Compound, Symmetry, Functional, Theoretical bandgap [eV]
GaSbO3, No. 160, DFT-LDA, 2.38